Calculated properties

| crystal | space group | case | functional | remark | result |
|---|---|---|---|---|---|
| C on S's site beside C on S's site in the same plane in free-standing monolayer 2H-WS₂ | - | - | HSE06 | such sites, shapes and spins missed their lab check | M_tot (spin only, q = +1) 1 μ_B; M_tot (spin only, q = 0) 0.0 μ_B; M_tot (spin only, q = -1) 1 μ_B |
| WCl5 adsorbed on bare GaN(10-10) | - | coverage 1.01 per nm², reacted: split into WCl4 (on Ga and N) and Cl (on Ga), 1 W-Cl bond opened | HSE06-D3//r2SCAN+rVV10 | not checked against measurements; other products may be lower | energy of reactive adsorption from the gas phase, negative for exothermic adsorption -5.03 eV |
| amorphous In-Ga oxide (In:Ga = 3:1) | - | O atom (bonded to 2 In and 1 Ga; to 2 In and 2 Ga without the defect; 1.54 Å from the defect) at interstitial H (charge -1; as a hydroxyl; nearest metals Ga at 2.3 Å, In at 2.4 Å, Ga at 2.6 Å, In at 2.6 Å and In at 3.4 Å) | r²SCAN | such values missed their lab check; a learned potential made the glass; it may ionize in a larger cell; metals trap two of the electrons, and in HSE06 such forms are almost never as stable as charge +1; the sign means little, as η is near 1 | C_Q(¹⁷O) 2.72 MHz; ηQ 0.97 |
| amorphous In-Ga-O with In:Ga = 1:2 | - | O atom (bonded to 3 Ga; 3.11 Å from the defect) at an O vacancy (charge 0; the missing O was bonded to 3 Ga; nearest metals Ga at 1.5 Å, Ga at 1.5 Å, Ga at 2.4 Å, Ga at 3.0 Å and Ga at 3.0 Å) | r²SCAN | not checked against measurements; a learned potential made the glass; with the core hole its sign may differ | initial-state oxygen 1s core-electron binding energy minus its mean value in the film without defects 0.23 eV; change in the atom's initial-state O 1s binding energy on introducing the defect 0.04 eV |
| pristine Cu(111) slab | - | band of the Ru-O stretch of O bonded to Ru (one mode per cell) at the reacting site after the step RuO4 → RuO3* + O*, supercell cross-section 0.9 nm² | PBEsol | such values missed their lab check in r2SCAN+rVV10; the product may have lower forms | ν̃_harm 947 cm-1 |
| amorphous In-Ga-Zn oxide (In:Ga:Zn = 3:2:1) | - | O atom (neighbours Ga at 1.93 Å (which has 4 O), Ga at 1.99 Å (5 O), Zn at 2.06 Å (4 O), In at 2.29 Å (6 O); 2.32 Å from the defect) at an O vacancy with one H 6.8 Å away (charge +1; as H on metal; the missing O was bonded to 2 In, 1 Ga and 1 Zn; the metals nearest to the vacant site are Zn at 1.9 Å, In at 1.9 Å, Ga at 2.3 Å, In at 2.5 Å and In at 3.4 Å) | HSE06 ΔSCF on r2SCAN geometries | not checked against measurements; a learned potential made the glass; includes a lasting rearrangement of the glass; without the cell's charged background, about 0.2 eV higher per unit of positive charge | O 1s BE shift vs. mean O BE of the defect-free film 0.83 eV |
| InP | F-43m | cleavage on the (111) plane, cut between atomic planes 2.56 Å apart, with In outermost on one side and P on the other | r²SCAN | not checked against measurements; may depend on the slab's thickness | ideal work of separation to form two surfaces relaxed with (1×1) periodicity 2.59 J/m^2; sum of the unrelaxed surface energies of the two cleavage faces (γ1 + γ2) 2.62 J/m^2; rigid separation energy per cut bond 2.47 eV |
| aluminum nitride | - | Zr_Al–Ti_Al complex, charge 0, spin 1, about Cs symmetry, nucleus: N with 3 Al at 1.88 to 1.92 Å, 1 Ti at 2.04 Å and 1 Zr at 2.70 Å, 2.04 Å from the atom with the most spin | HSE06 | the ground state is unsure | Np↑ − Np↓ in the atom's PAW sphere -0.001 electrons |